Calculated properties

Crystal; Space group; System; Method; Remark; Result
tetragonal Sr₄TeSe₃; P4/mmm; -; SevenNet-0 (machine-learned potential); -; bulk modulus B 37 GPa
tetragonal Ca₂Ir₄InSi₃; P4̄m2; -; r²SCAN; -; volume 17.7 Å³/atom
monoclinic Hf₂NbTe₆; C2/m; -; TM; doubtful: it includes the strain energy of another functional's geometry; E_f -0.70 eV atom⁻¹
NbIrPb; F-43m; -; PBEsol; -; "softest optical mode frequency at q = 0 (negative if unstable) 158.2 cm-1; double refraction (n_e − n_o) 0.000"
Cr8Ni; I4/mmm; -; HSE06; -; density of states within about 0.2 eV of the Fermi energy 0.680 states/eV per atom
C3H3BrO2; Cmc21; at 2 GPa; rVV10; -; "strong-absorption onset (α = 10 μm⁻¹) 2.670 eV; reflectance at 589 nm 15.89 %; real refractive index (589 nm) 2.326; optical extinction coefficient at a wavelength of 589 nm 0.000; real refractive index (193 nm) 1.658; optical extinction coefficient at a wavelength of 193 nm 0.375"
orthorhombic Pb₂Ti₂O₅; Pmmm; -; vdW-DF-C09; -; calculated energy gap 0.00 eV
NiAg; Pmma; no spin; r²SCAN; doubtful: it includes the strain energy of another functional's geometry; total energy minus that of the run with ferromagnetic starting moments 26.48 meV per Ni atom